Simulation summary

## O at an interstitial site in amorphous In-Ga-Zn oxide (In:Ga:Zn = 1:1:2 at. ratio), at a site where it rests at charge 0 as a peroxide ion, with O bonded to Zn at 1.97 Å, In at 2.17 Å, and O bonded to Zn at 2.06 Å, Zn at 2.06 Å, Zn at 2.41 Å
r2SCAN results
remark: a learned potential made the glass; not checked against measurements, and a related check on crystals missed; a single hole may be bound too weakly; one site in one model
transition level below conduction band (0/-1): 0.38 eV
transition level below conduction band (-1/-2): 0.85 eV
transition level above valence band (0/-1): 1.05 eV
transition level above valence band (-1/-2): 0.57 eV

## O at an interstitial site in amorphous In-Ga oxide (In:Ga = 1:1 at. ratio), at a site where it rests at charge 0 as a peroxide ion, with O bonded to In at 2.26 Å, In at 2.31 Å, In at 2.41 Å, and O bonded to In at 2.16 Å, In at 2.30 Å
DD-PBE0 results
remark: a learned potential made the glass; not checked against measurements, and a related check on crystals missed; a single hole may be bound too weakly; one site in one model; a lower form of another sort isn't counted
transition level below conduction band (0/-1): 1.00 eV
transition level below conduction band (-1/-2): 1.99 eV
transition level above valence band (0/-1): 2.50 eV
transition level above valence band (-1/-2): 1.51 eV